crystal, space group, system, method, density of states within about 0.4 eV of the Fermi level [states/eV per atom]
A15 Ti3Au, -, -, DFT-PBEsol, 1.070
NiIn3, P4_2/mnm, "point defect Pb_In (6-fold site), 1/24 substitution", DFT (r2SCAN), 0.470
Y6ZnTe2, P-62m, "Se substituting for Te, 1 in 6", hybrid DFT (HSE06), 0.937
TaNiSi, R-3m, -, hybrid DFT (HSE06), 0.377